Simulation summary

[DFT (r2SCAN)] hexagonal Ir₃Zr₅ in P6₃/mcm: total magnetic moment per atom = 0.0 μB per atom
[r2SCAN+U] rhombohedral VMoB₂O₆ in R3̄: total magnetic moment per atom = 0.5 μB per atom
[r2SCAN+U] monoclinic Al₂Ni₃O₈ in C2/m: total magnetic moment per atom = 0.2 μB per atom
[r2SCAN+U] Ni4O5 in I4/m: total magnetic moment per atom = 0.0 μB per atom
[DFT (r2SCAN)] tetragonal GaIr₂Nb₂Sb in I4̄2d: total magnetic moment per atom = 0.0 μB per atom
[r2SCAN+rVV10] Li2AgBi in F-43m: total magnetic moment per atom = 0.0 μB per atom
[DFT (r2SCAN)] orthorhombic HgNi₂Y₂ in Cmmm: total magnetic moment per atom = 0.0 μB per atom
[DFT (r2SCAN)] monoclinic Rb₃AsF₆ in C2/m: total magnetic moment per atom = 0.0 μB per atom
[DFT (r2SCAN)] monoclinic BeSrBaP₂ in C2/m: total magnetic moment per atom = 0.0 μB per atom
[r2SCAN+rVV10] orthorhombic Ni₂MgRb₂Se₄ in Fmmm: total magnetic moment per atom = 0.0 μB per atom
[DFT (r2SCAN)] orthorhombic RhGdLaTe₃ in Cmcm: total magnetic moment per atom = 0.0 μB per atom
[DFT (r2SCAN)] cubic OsCo₂Si in F4̄3m: total magnetic moment per atom = 0.9 μB per atom
[DFT (r2SCAN)] monoclinic ReCaSiO₅ in C2/c: total magnetic moment per atom = 0.0 μB per atom
[hybrid DFT (HSE06)] orthorhombic TiPtSr₂O₅ in Pmm2: total magnetic moment per atom = 0.0 μB per atom
[DFT-PBE] tetragonal Cr₂LaSi₂ in I4/mmm: total magnetic moment per atom = 0.0 μB per atom
[DFT (r2SCAN)] tetragonal Ir₅Hf₃B₂ in P4/mbm: total magnetic moment per atom = 0.0 μB per atom
[r2SCAN+rVV10] tetragonal Hg₃Tl₂Te₄ in P4₂/nnm: total magnetic moment per atom = 0.0 μB per atom
[DFT-PBE] tetragonal CuBa₂NaO₃ in P4/mmm: total magnetic moment per atom = 0.0 μB per atom
[DFT-PBE] BaSiO3 in P212121: total magnetic moment per atom = 0.0 μB per atom
[DFT-PBE] orthorhombic AlIr₂Y₆ in Immm: total magnetic moment per atom = 0.0 μB per atom
[DFT-PBE] orthorhombic ReCa₂N₃ in Cmc2₁: total magnetic moment per atom = 0.0 μB per atom
[DFT (r2SCAN)] orthorhombic Mo₂WSi₆ in C222: total magnetic moment per atom = 0.0 μB per atom
[DFT (r2SCAN)] Mg2NiAl in C2/m: total magnetic moment per atom = 0.0 μB per atom
[r2SCAN+rVV10] TlLaBr6 in R3: total magnetic moment per atom = 0.0 μB per atom